Calculated properties

compound, symmetry, method, result
NiRhCu, P2_1/m, r2SCAN, V_zz at the Ni nucleus -2.32 ×10²¹ V/m²; η of the EFG at Ni 0.61; magnitude of the Ni quadrupole coupling constant 9.11 MHz; highest NQR transition frequency for Ni 4.82 MHz; V_zz at the Rh nucleus -1.91 ×10²¹ V/m²; η of the EFG at Rh 0.16
MnFeSi, P-62m, r2SCAN, shear modulus μ 87.2 GPa; modulus of elasticity 223 GPa; ν 0.28; crystallographic density D_x 6.36 g/cm3; inverse volume compressibility 167 GPa; A_U 0.83
Sr2SnGe2, Cmmm, r2SCAN, 4p-projected electron count per Ge site in the occupied bands 3.3; mean energy of the filled germanium 4p states measured from the Fermi level -2.75 eV
Ag3PuI2Cl6, C2/m, r2SCAN+U, DOS at the Fermi level 0.50 per eV per atom